| crystal | space group | case | functional | remark | result | experimental value |
|---|---|---|---|---|---|---|
| PdCoFe2 | No. 123 | - | EAM (force field) | - | bulk modulus B 159 GPa | - |
| (100) Cu5Ni surface | No. 12 | 4.1 Å film | PET-MAD-S 1.6 (machine-learned potential) | - | surface energy 1.73 J/m² | - |
| HfTiO4 (hafnium titanate) | No. 11 | (010)-oriented surface, 7.7 Å film | DFT (PBE) | doubtful: it includes the strain energy of another functional's geometry | surface energy 0.49 J/m² | - |
| HfGe2Si3N8 | Cm | - | DFT (PBEsol) | - | computed E_gap 1.40 eV | - |
| (100) CoFeB2 surface | No. 31 | 6.0 Å film | DFT (PBEsol) | - | surface energy 3.44 J/m² | - |
| (11-20) GeSi2 surface | No. 156 | 5.8 Å film, hydrogen-capped | HSE06 hybrid DFT | - | computed E_gap 2.16 eV | - |
| FeMo2 | - | (001)-cut slab, about 13 Å thick ({110} on the underlying cubic axes) | PW91 | - | DOS within ~0.2 eV of EF 0.918 states/eV per atom; spin polarisation near the Fermi level 5.23 %; largest on-site spin moment 2.191 μB | - |
| Al2GaAs2Sb | No. 156 | - | DFT (PBEsol) | - | unit-cell parameter a 4.129 Å; length of lattice vector c 10.12 Å | - |
| Cd3Se2Te | No. 164 | bismuth at the tellurium position, 1 in 4 | r2SCAN meta-GGA | - | DOS within ~0.4 eV of EF 0.203 states/eV per atom | - |
| Ti2ZrO | No. 65 | neutral titanium vacancy, 32-atom cell, from the pure elements | DFT (PBE) | - | energy of formation 1.84 eV | - |
| (010) Al2InP3 surface | No. 44 | 5.9 Å film | HSE06 hybrid DFT | - | computed E_gap 0.98 eV | - |
| Ga2TeSe | Cm | - | DFT-LDA | - | orientationally averaged effective hole mass (harmonic average) 0.282 m_e | - |
| (10-10) wurtzite magnesium telluride surface | - | 7.9 Å film | HSE06@PBE | - | electron affinity 3.07 eV | - |
| Zn5SeTe4 | No. 160 | - | r2SCAN meta-GGA | - | average electron effective mass 0.14 m_e | - |
| (100) tetragonal hafnia surface | - | 3.6 Å film | DFT (PBE) | - | ionization potential (IP) 6.19 eV | - |
| Sn3ZnO4 | Pmm2 | sheet, 2 layers | MACE-MPA-0+D3(BJ) (machine-learned potential) | - | cleavage energy 0.48 J/m² | - |
| SrMg2N2 | P-3m1 | (11-20) surface, 7.3 Å film | WC | - | ionization potential (IP) 3.40 eV | - |
| (001) TiZr2N3 surface | No. 139 | 13.5 Å film | DFT (PBE) | - | surface energy 1.10 J/m² | - |
| (101) theta-CuAl2 surface | - | 3.8 Å film | PBE+D4 | - | vacuum work function 4.47 eV | - |
| (10-10) WZ aluminum arsenide surface | - | 17.4 Å film | revPBE | - | ionization potential (IP) 5.15 eV | AlAs (F-43m): ionisation energy 6 eV |
| Fe2Ni | C2/m | (100) surface, 6.1 Å film | DFT (PBEsol) | - | magnetic moment 1.99 Bohr magnetons per atom | - |
| zincblende mercury telluride | - | - | PBE+D3 | - | bulk modulus B 39 GPa | bulk modulus 43 GPa (zincblende) |
| (100) Zr3Hf2N5 surface | No. 12 | 13.9 Å film | DFT (PBEsol) | - | mean nearest-neighbour distance 2.167 Å; geometric slab thickness excluding atomic radii 12.53 Å; min. internuclear distance 2.023 Å | - |
| C | Fd-3m | (111) surface, 12.3 Å film, hydrogen-capped | RPBE | - | ionization potential (IP) 3.43 eV | - |